When a Hf atom (bonded to 4 I, and to Ge of the surface) of intact adsorbed HfI4 on bare Ge(100) slab with p(2×2) dimer buckling (surface concentration Γ = 0.78 nm⁻²) is calculated with r²SCAN on r²SCAN+rVV10 geometries (remark: less sure, as electrons probably drifted into a level that the hole pulls down), the Bader charge of Hf (with the core hole, counting its charge) is 1.48 e and the adsorbate's gain of Bader electrons with the core hole (which overstates the charge transfer) is 0.68.
We ran RPBE//r²SCAN+rVV10 on the etch reaction SnF4(s) + 3 H2O(g) → SnF(OH)3(g) + 3 HF(g) of SnF4 in its bulk form in I4/mmm (remark: only r2SCAN+rVV10 has a lab check's verdict) and found that its overall reaction energy per atom removed is 1.11 eV.
When an O atom (bonded to 1 In, 1 Ga and 1 Zn at 1.78 to 2.10 Å) in In-Ga-Zn oxide (amorphous, 3:1:1 metal atomic ratio) (defect-free quenched configuration #6) is calculated with DFT (r2SCAN) (remark: such values missed their lab check; a learned potential made the glass), the quadrupole coupling C_Q of ¹⁷O is 4.92 MHz and the field-gradient asymmetry η is 0.62.
When the reactant complex of the gas-phase ligand exchange GaF3 + SiCl4 → GaClF2 + SiCl3F (singlet) is calculated with PW6B95-D3(BJ)//ωB97X-D3(BJ) (remark: not checked against measurements), the enthalpy at 298 K relative to the separated reactants is -37.0 kJ/mol.
We ran r²SCAN-D4//ωB97X-D3(BJ) on gaseous PdCpH (name: (cyclopentadienyl)hydridopalladium) (remark: not checked against measurements) and found that its vertical ionization energy is 7.39 eV, its adiabatic ionization energy (the cation is rearranged) is 6.53 eV, its vertical electron affinity is 1.10 eV and its adiabatic electron affinity is 1.49 eV.
We ran PBEsol on HSE06 geometries on the vacancy–gallium complex (v(O)–Ga(Mg)) in rock-salt magnesium oxide (charge 0, spin 1/2, about C4v symmetry, nucleus: O with 6 Mg at 2.10 to 2.12 Å, 3.5 Å from the atom with the most spin, mean of 4 alike) and found that its isotropic ¹⁷O hyperfine coupling a is -4.53 MHz, its axial ¹⁷O hyperfine coupling b (A∥ = a + 2b) is -0.94 MHz, its quadrupole coupling eQVzz/h of ¹⁷O is -0.38 MHz and its net spin on the atom (in its Voronoi cell) is 0.007 electrons.
We ran hybrid DFT (HSE06) on the vacancy–fluorine complex (v(O)–F(O)) in alpha-alumina (net spin moment: 0 μB for charge +3, 1 μB for charge +2, metastable defect configuration for charge +2) (remark: the pair isn't bound at some charges; such values missed their lab check) and found that its relaxation energy (charge +3, from the geometry of charge +2) is 1.74 eV, its Huang Rhys factor (charge +3, from the geometry of charge +2) is 30, its effective phonon energy (charge +3, along the +3/+2 configuration coordinate) is 51 meV, its relaxation energy (charge +2, from the geometry of charge +3) is 1.69 eV, its Huang Rhys factor (charge +2, from the geometry of charge +3) is 29 and its effective phonon energy (charge +2, along the +3/+2 configuration coordinate) is 50 meV.
When an ordered monolayer of the thiol C4H10S (R-SH → RS* + ½ H2, R = butyl) on bare CoSi2(111), ending in a Si-Co-Si trilayer (2-molecule cell, 3.28 molecules/nm²) is calculated with r²SCAN+rVV10 on rev-vdW-DF2 geometries (remark: not checked against measurements), the reaction energy per molecule (from the uncoated surface and the gas, negative if favourable) is -1.85 eV and the work function of the uncoated surface is 5.34 eV.
When the fragmentation of surface-bound Al(CH3CH(CH2)CH3)3Cl into Al(CH3CH(CH2)CH3)2Cl and CH3CH(CH2)CH3 adsorbates on the aluminum-terminated (10-11) face of Ni2Al3 is calculated with harmonic transition-state theory on RPBE//rev-vdW-DF2 (remark: an earlier saddle may be higher), the log10 of the forward rate constant in s⁻¹ (200 °C) is 9.4, the log10 of the forward rate constant in s⁻¹ (300 °C) is 10.1, the log10 of the forward rate constant in s⁻¹ (400 °C) is 10.6 and the log10 of the backward rate constant in s⁻¹ (300 °C, per site at unit coverages) is 3.5.
When the etch step *Al + *NH2 + HCl(g) → *Al-Cl + NH3(g) (HCl turning NH2 into NH3; once the site has reacted with 1 HCl) on NH2- and H-covered (10-10) face of AlN (one NH2 on each topmost aluminum, one H on each topmost nitrogen) (0.93 nm² supercell) is calculated with r²SCAN+rVV10 (remark: not checked against measurements; includes the relief of any strain from the step before), the reaction energy (from the separated reactants to the separated products) is 0.71 eV and the reaction energy (from the separated reactants to the adsorbed products, before desorption) is 2.67 eV.
We ran ωB97X-D3(BJ) on the transition state of the gas-phase ligand exchange NiH(tmeda)Cl + AlH3 → NiH2(tmeda) + AlH2Cl (singlet path, step 2 of 2; tmeda: tetramethylethylenediamine) and found that its magnitude of the imaginary frequency is 242 cm-1, its Ni-Al distance (additional bond between the two reactants) is 2.52 Å, its Ni-Al Mayer bond order (additional bond between the two reactants) is 0.32 and its total Hirshfeld charge on the first reactant's atoms is 0.13 e.
When the product complex of the gas-phase protolysis Rh(Me-amd)(CO)2 + PH3 → Rh(PH2)(CO)2 + HMe-amd (singlet; HMe-amd: N,N'-dimethylacetamidine, Me-amd: N,N'-dimethylacetamidinate) is calculated with r²SCAN-D4//ωB97X-D3(BJ) (remark: not checked against measurements), the enthalpy at 298 K relative to the separated reactants is -75.2 kJ/mol.